{"compound": "amorphous gallium-zinc oxide (1:5 Ga:Zn)", "system": "Zn atom (neighbours O at 1.88, 1.96 and 2.02 Å; H at 1.66 Å; nearest metal Zn at 2.84 Å; 1.66 Å from the defect) at an O vacancy holding one H (charge -1; as H on metal; the missing O was bonded to 1 Ga and 3 Zn; nearest metals Zn at 1.4 Å, Zn at 1.9 Å, Zn at 2.0 Å, Ga at 2.3 Å and Zn at 3.3 Å)", "method": "LAK ΔSCF on r²SCAN geometries", "remark": "not checked against measurements; a learned potential made the glass; it may ionize in a larger cell; metals trap two of the electrons, and in HSE06 such forms are almost never as stable as charge +1; without the cell's charged background, about 0.2 eV higher per unit of positive charge", "Zn 2p core-level shift (CLS) from the mean Zn binding energy in the pristine film [eV]": -0.08}
{"compound": "amorphous In-Ga-Zn oxide (In:Ga:Zn = 3:1:2)", "system": "Zn atom (neighbours O at 1.93, 1.95 and 2.04 Å; H at 1.63 Å; nearest metal Zn at 2.88 Å; 1.63 Å from the defect) at an O vacancy holding one H (charge -1; as H on metal; the missing O was bonded to 2 In, 1 Ga and 1 Zn; nearest metals Zn at 1.9 Å, Ga at 2.0 Å, In at 2.1 Å, In at 2.4 Å and Ga at 3.4 Å)", "method": "r²SCAN ΔSCF", "remark": "not checked against measurements; a learned potential made the glass; it may ionize in a larger cell; metals trap two of the electrons, and in HSE06 such forms are almost never as stable as charge +1; without the cell's charged background, about 0.2 eV higher per unit of positive charge", "Zn 2p core-level shift (CLS) from the mean Zn binding energy in the pristine film [eV]": 0.49}
{"compound": "IGZO (InGaZnO4)", "space_group": "P2/m", "system": "native Zn interstitial (Zn(i)), Ga and Zn ordered in rows, charge +2, on the In site with 6 O at 2.17 to 2.23 Å, atom: Zn with 4 O at 1.93 to 1.94 Å, 1 In at 2.47 Å, 2 Zn at 2.67 Å and 1 Ga at 2.71 Å, part of the defect", "method": "PBEsol ΔSCF on r²SCAN geometries", "remark": "such values missed their lab check, which had only other elements; metastable, as the same atoms form a lower defect", "change in zinc 2p binding energy from its perfect-crystal value [eV]": 1.35}
{"compound": "amorphous indium gallium zinc oxide with an atomic ratio of In:Ga:Zn = 5:1:3", "system": "Zn atom (with a share of the trapped electrons; neighbours O at 1.95, 1.98 and 2.11 Å; nearest metal Ga at 2.38 Å; 1.71 Å from the defect) at an O vacancy (charge 0; the missing O was bonded to 2 In, 1 Ga and 1 Zn; nearest metals Ga at 1.7 Å, Zn at 1.7 Å, In at 2.5 Å, In at 3.0 Å and Ga at 3.5 Å)", "method": "LAK ΔSCF on r²SCAN geometries", "remark": "not checked against measurements; a learned potential made the glass", "Zn 2p core-level shift (CLS) from the mean Zn binding energy in the pristine film [eV]": -0.21}